Calculated properties

[r²SCAN+rVV10] a-Si3N4 with 4.3 NH2/nm² and 4.3 NH/nm², bis(2,4-dimethylpentadienyl)ruthenium adsorbed on a full inhibitor layer of acetic acid (bound by AcOH + NH2* → C2H3O2* + NH3; 4.3 per nm²), 1.16 nm² cell (remark: one patch of a glass that a learned potential made; the slab has a lower form): d(H_mol···O_inh), shortest = 2.38 angstrom, precursor Ru height relative to the top of the undisturbed layer (highest heavy atom) = 1.9 angstrom, q_Bader of the adsorbed molecule = 0.03 e
[r²SCAN+rVV10] bare cobalt(0001), bis(ethylcyclopentadienyl)ruthenium adsorbed on a full inhibitor layer of acetic acid (bound by AcOH → C2H3O2* + ½ H2; 6.8 per nm²), less one molecule per cell,, 1.47 nm² cell: d(H_mol···O_inh), shortest = 2.40 angstrom, precursor Ru height relative to the top of the undisturbed layer (highest heavy atom) = 4.2 angstrom, q_Bader of the adsorbed molecule = 0.00 e
[r²SCAN+rVV10] non-crystalline SiO2 with 4.1 surface OH groups per square nanometer, (2,4-dimethylpentadienyl)(ethylcyclopentadienyl)ruthenium adsorbed on a full inhibitor layer of acetic acid (bound by AcOH + OH* → C2H3O2* + H2O; 3.4 per nm²), 1.45 nm² cell (remark: crowded by its periodic images; one patch of a glass that a learned potential made; the slab has a lower form): d(H_mol···O_inh), shortest = 2.45 angstrom, precursor Ru height relative to the top of the undisturbed layer (highest heavy atom) = 0.9 angstrom, q_Bader of the adsorbed molecule = 0.01 e
[r²SCAN+rVV10] non-crystalline HfO2 with 6.7 surface OH groups per square nanometer, tricarbonyl(trimethylenemethane)ruthenium adsorbed on a full inhibitor layer of trimethoxy(propyl)silane (bound by Si(nPr)(OMe)3 + H* → SiC5H13O2* + CH4O; 2.5 per nm²), 1.19 nm² cell (remark: one patch of a glass that a learned potential made): d(H_mol···O_inh), shortest = 2.36 angstrom, precursor Ru height relative to the top of the undisturbed layer (highest heavy atom) = 1.5 angstrom, q_Bader of the adsorbed molecule = -0.01 e
[r²SCAN+rVV10] bare tungsten(110), bis(ethylbenzene)molybdenum adsorbed on a full inhibitor layer of butanal (bound by butanal → C4H7O* + ½ H2; 4.0 per nm²), 1.48 nm² cell: d(H_mol···O_inh), shortest = 2.46 angstrom, precursor Mo height relative to the top of the undisturbed layer (highest heavy atom) = 2.8 angstrom, q_Bader of the adsorbed molecule = 0.26 e
[r²SCAN+rVV10] bare molybdenum(110), bis(ethylbenzene)molybdenum adsorbed on a full inhibitor layer of acetic acid (bound by AcOH → C2H3O* + O* + ½ H2; 3.9 per nm²), 1.54 nm² cell: d(H_mol···O_inh), shortest = 2.37 angstrom, precursor Mo height relative to the top of the undisturbed layer (highest heavy atom) = 2.9 angstrom, q_Bader of the adsorbed molecule = 0.38 e
[r²SCAN+rVV10] bare copper(111), (cyclopentadienyl)tris(dimethylamido)hafnium adsorbed on a full inhibitor layer of methanesulfonic acid (bound by MeSO3H → CH3SO3* + ½ H2; 5.4 per nm²), less one molecule per cell,, 1.48 nm² cell (remark: the reference layer relaxed to a lower form): d(H_mol···O_inh), shortest = 2.33 angstrom, precursor Hf height relative to the top of the undisturbed layer (highest heavy atom) = 3.1 angstrom, q_Bader of the adsorbed molecule = 0.08 e